DFT results

Compound & Symmetry & Theory & Formation energy [eV per atom] \\
\hline
InIr$_{2}$SiSr$_{2}$ & P4mm & r2SCAN & -0.61 \\
Al$_{4}$Cr$_{2}$O$_{12}$Zn$_{3}$ & C2/m & r²SCAN+U & -2.74 \\
F$_{6}$MnMoTl & P$\bar{3}$1c & r²SCAN+U & -2.65 \\
Cu$_{2}$MgY$_{2}$ & Cmmm & r2SCAN & -0.23 \\
C$_{9}$H$_{7}$N$_{3}$OS & P$\bar{1}$ & r²SCAN+rVV10 & -0.09 \\
Li$_{2}$NiO$_{4}$Sn & I$\bar{4}$m2 & r²SCAN+U & -1.90 \\
C$_{10}$H$_{10}$N$_{2}$O$_{3}$ & P$\bar{1}$ & r²SCAN+rVV10 & -0.34 \\
Cu$_{2}$ScSi$_{3}$ & C2/m & r2SCAN & -0.35 \\
N$_{5}$NbY$_{4}$ & I4 & r2SCAN & -1.76 \\
V6Ga2N & I4/mmm & r2SCAN & -0.54 \\
Al$_{7}$Au$_{3}$Y & R$\bar{3}$c & r2SCAN & -0.56 \\
SrCaMg2Bi4 & I4mm & r²SCAN+rVV10 & -0.69 \\
CaCuGeSi$_{2}$Sr & Fmmm & r2SCAN & -0.56 \\
FeNbZr & Amm2 & r2SCAN & -0.01 \\
BBaGa$_{2}$Ir$_{2}$ & P4/mmm & r2SCAN & -0.53 \\
Rb2VI5 & Cm & r²SCAN+U+rVV10 & -1.09 \\